{"formula": "Hf(NEtMe)4 adsorbed on hydroxylated monoclinic HfO2(-111), with 2.3 terminal OH, 2.3 bridging OH and 2.3 H2O per nm²", "case": "coverage 0.76 per nm², reacted: HfC12H33N4 (with H from the surface, on Hf and O)", "xc": "rev-vdW-DF2//r2SCAN+rVV10", "remark": "not checked against measurements; other products may be lower", "reactive adsorption energy from the gas (negative if exothermic) [eV]": -1.96}